Simulation summary

DFT-r2SCAN predicts that Y2TeSe [R3m] (remark: doubtful) has a mean Fermi velocity of 2.936 10⁵ m/s.
DFT-r2SCAN predicts that Pb2SeTe [Pmc2_1] (remark: doubtful: it relaxed to a cell whose proportions differ from the given one's by over 8%) has an energy of formation of -0.47 eV/atom.
r²SCAN+D4 gives zinc-blende AlAs (+2% isotropic strain within the (111) plane) an energy relative to the unstrained cell of 9.562 meV/atom and a mean in-plane stress, positive in tension of 3.281 GPa.
DFT (LDA) gives Au2Ag3 [R-3m] an energy of formation of -0.04 eV/atom.
DFT-PBEsol gives Sr2Au [Pnnm] (+2.4% biaxial strain in (010), no Poisson relaxation) (remark: without LO-TO splitting) a top optical phonon of 123 cm-1.
DFT-r2SCAN gives WTi3C4 [I4/mmm] a lattice constant a of 4.320 Å, a lattice constant c of 8.661 Å, a density of 7.714 g/cm³ and a mean distance to the nearest neighbour of 2.158 Å.
r²SCAN+SOC gives TiWMoSi6 [Fmm2] a theoretical band gap of 0.00 eV.
DFT-PBEsol gives HfYB4 [Pmmm] a volume of 10.7 Å³/atom.